Computed values

[r2SCAN with HSE06 band edges] monoclinic YSc3O6 in #11, magnesium replacing yttrium, in the growth limit that most favours this defect: formation energy with Fermi level in mid gap = 0.70 eV
[HSE06 hybrid DFT] tetragonal LiCuO in #139, magnesium replacing copper: transition level above valence band (+1/0) = 1.84 eV, transition level below conduction band (+1/0) = 0.45 eV
[HSE06 hybrid DFT] baddeleyite (ZrO2), vacancy on the zirconium sublattice (remark: v_Zr can rearrange into a lower defect): net spin moment (charge -4) = 0 μB
[r2SCAN meta-GGA] tetragonal HgBeSe2(101) in #122, terminated by half a layer of Se, with Hg beneath, from the bulk band edges: ionization potential = 6.1 eV
[HSE06 hybrid DFT] cubic AlAs, carbon replacing arsenic paired with a vacancy on the arsenic sublattice: binding energy (positive if they attract) (C_As(-1) + v_As(+3) → C_As–v_As(+2)) = 1.18 eV, binding energy (positive if they attract) (C_As(-1) + v_As(+1) → C_As–v_As(0)) = 0.60 eV, binding energy (positive if they attract) (C_As(-1) + v_As(-1) → C_As–v_As(-2)) = -0.21 eV
[r2SCAN with HSE06 band edges] orthorhombic Ca2TiO4 in #62 (remark: only lower bounds): p type limit above valence band = 1.06 eV, n type limit below conduction band = -0.03 eV
[r2SCAN meta-GGA] GdCu2Sn2 in P4/nmm, (102) surface, ending in Cu over Gd: tensile surface stress averaged over directions = 0.7 N/m
[r2SCAN with HSE06 band edges] orthorhombic Ca2Al2Hf2O9 in #60, lithium replacing calcium (remark: further charges may be stable): emission width at 300 K (electron capture at charge 0) = 0.76 eV
[r2SCAN+rVV10 with HSE06 band edges] C8H14ClGaN6S2 in P-1, S vacancy, site 2i at 0.12 0.62 0.97, in equilibrium with the phases into which the crystal would decompose: formation energy with Fermi level at valence band top (charge 0) = 1.90 eV
[r2SCAN meta-GGA] hexagonal ordered Hf0.75Zr0.25N in #194: energy of formation = -1.9 eV per atom
[r2SCAN meta-GGA] trigonal Rb2NbF6(10-10) in #164, RbF-terminated, with 2 F beneath, from the bulk band edges: ionization potential = 2.4 eV
[r2SCAN meta-GGA] cubic Y6Al2O(110) in #225, terminated by half a layer of Y, with Y2Al2O beneath: surface energy = 1.3 J/m²